DFT results

scalar-relativistic r2SCAN gives an isolated neutral Ti–Mn atom pair (lowest state identified, negative values mean the manganese end is negative) an electric dipole moment at an internuclear distance of 1.8 Å of -1.34 D.